Simulation summary

trigonal Hf₂Pd₄ZnAl (P-3m1, trigonal) | DFT-r2SCAN | size of the Zn NMR quadrupolar coupling C_Q 20.0 MHz | highest Zn NQR frequency 6.00 MHz | EFG V_zz (Al) 3.90 ×10²¹ V/m² | quadrupole asymmetry parameter for aluminum 0.00 | size of the Al NMR quadrupolar coupling C_Q 13.8 MHz | highest Al NQR frequency 4.15 MHz
monoclinic NaCuPaSe₄ (P2₁/m, monoclinic) | DFT-r2SCAN | size of the Cu NMR quadrupolar coupling C_Q 23.1 MHz | highest Cu NQR frequency 12.1 MHz
monoclinic C₁₂H₈B₂Br₂O₂ (P2₁/c, monoclinic) | r2SCAN+rVV10 | size of the O NMR quadrupolar coupling C_Q 6.25 MHz | highest O NQR frequency 1.87 MHz | EFG V_zz (Br) 68.9 ×10²¹ V/m² | quadrupole asymmetry parameter for bromine 0.07 | size of the Br NMR quadrupolar coupling C_Q 514 MHz | highest Br NQR frequency 257 MHz
chalcopyrite CuInTe₂ | r2SCAN+rVV10 | size of the In NMR quadrupolar coupling C_Q 13.7 MHz | highest In NQR frequency 2.28 MHz | EFG V_zz (Te) -24.6 ×10²¹ V/m² | quadrupole asymmetry parameter for tellurium 0.55